{"compound": "Ag2HgSiSe4", "space_group": "I-4", "method": "an optimally tuned hybrid with spin-orbit coupling", "calculated band-gap energy [eV]": 1.58}
{"compound": "HgCd2Se2S", "space_group": "Cmc21", "method": "derived from AMSET without the carriers' screening of phonons (r2SCAN's bands fitted to HSE06's, with spin-orbit coupling), and from the phonons' Boltzmann equation (r2SCAN+rVV10)", "maximum n-type thermoelectric figure of merit at 600 K (κL scaled from 300 K)": 0.368}
{"compound": "CaCuSn", "space_group": "P63/mmc", "method": "r2SCAN", "modulus of rigidity [GPa]": 28, "modulus of elasticity in tension [GPa]": 71}
{"compound": "Hf3As2", "space_group": "Pnma", "method": "r2SCAN", "transport spin polarisation Pt (negative for minority spin) [%]": 0.00, "minimum directional plasma frequency [eV]": 1.92, "maximum directional plasma frequency ωp,max [eV]": 2.59, "resistivity scaling figure of merit ρ0 × λ [10⁻¹⁶ Ω m²]": 34.0, "minimum ρλ over the transport axes [10⁻¹⁶ Ω m²]": 29.8, "ρλ along the worst axis [10⁻¹⁶ Ω m²]": 37.9}
{"compound": "magnesium antimonate (MgSb2O6)", "space_group": "P-31m", "method": "r2SCAN", "density ρ [g/cm^3]": 5.75, "decomposition energy (negative if stable) [meV atom⁻¹]": 72, "cohesive energy Ec [eV/atom]": 4.53, "experiment": "MgSb2O6 (byströmite, P42/mnm): density 5.99 g/cm³ (calculated from X-ray cell)"}
{"compound": "CaZn2N2", "space_group": "P-3m1", "method": "HSE06", "a-axis lattice thermal conductivity at room temperature (BTE, HSE06) [W/(m·K)]": 10.85, "lattice thermal conductivity κb at room temperature from HSE06 BTE calculations [W/(m·K)]": 10.85, "component of the lattice thermal conductivity tensor along c at room temperature (DFT-HSE06, BTE) [W/(m·K)]": 8.73, "thermal-conductivity-weighted median phonon mean free path at room temperature from HSE06 BTE calculations [nm]": 40.7, "orientation-averaged phonon thermal conductivity at room temperature excluding phonon-isotope scattering (BTE with the HSE06 hybrid functional) [W/(m·K)]": 10.45, "Γ_4ph/Γ_total of heat-carrying modes (300 K, BTE, HSE06) [%]": 6.1}
{"compound": "Cs2CoSiO4", "space_group": "Cmc21", "method": "HSE06, on the structure from r2SCAN+U, of the electrons alone, at long wavelengths", "refractive index anisotropy (Δn)": 0.041, "index of refraction (n)": 1.698}
{"compound": "Li2AuIn", "space_group": "F-43m", "method": "r2SCAN", "photon-energy span of the optically clear window above the lowest-lying plasmon mode [eV]": 0.00, "spectral width of the hyperbolic region [eV]": 0.00, "CIELAB chroma": 17, "CIE L*": 94, "a* (CIE 1976 L*a*b*)": -5, "CIE 1976 colour parameter b*": 16}